First-principles data

- cubic MgZrIrIn [No. 216]: DFT (PBEsol) C44 97.48 GPa, polycrystalline Poisson's ratio ν (Hill average) 0.335, polycrystalline longitudinal sound velocity 4.612 km s⁻¹, isotropic aggregate VS 2.297 km s⁻¹, Debye temperature (elastic) 295.0 K
- Mg2Zn5Se2Te5 [R3m]: PET-OMat-S (machine-learned potential) C44 15.17 GPa, polycrystalline Poisson's ratio ν (Hill average) 0.313, polycrystalline longitudinal sound velocity 3.711 km s⁻¹, isotropic aggregate VS 1.935 km s⁻¹, Debye temperature (elastic) 209.8 K